Computed values

DFT (PBEsol) run on CdNaRbO2 (C2/m) finished: theoretical direct band gap = 1.158 eV
WC run on HfSi2C3 (P3m1) finished: theoretical direct band gap = 1.062 eV
HSE06 hybrid DFT run on SrBaSb2O4Cl2 (Amm2) finished: theoretical direct band gap = 4.084 eV
r2SCAN meta-GGA run on HfSn3S8 (R-3m) finished: theoretical direct band gap = 1.146 eV
HSE06 hybrid DFT run on Li2GaBSe4 (I-4), on the lattice of Li2GaBS4 finished: theoretical direct band gap = 2.849 eV
HSE06 hybrid DFT run on BaSrSc2Te6 (Cm) finished: theoretical direct band gap = 1.891 eV
evGW0@r2SCAN run on CuMgP (F-43m) finished: theoretical direct band gap = 1.205 eV
DD-RSH-CAM run on CaRb2Cl2I2 (I4/mmm), (001) biaxial strain, ε = +2% finished: theoretical direct band gap = 6.772 eV